1. Au3Y3SeS5 (space group R3): HSE06 hybrid DFT (remark: doubtful: it includes the strain energy of another functional's geometry) mixing energy relative to AuYS2 and AuYSe2 in the P3m1 structure -16.97 meV atom⁻¹